DFT results

When Nb₄Rh intermetallic in R3̄m, no. 166 is calculated with r2SCAN, the volume is 17.1 Å3/atom.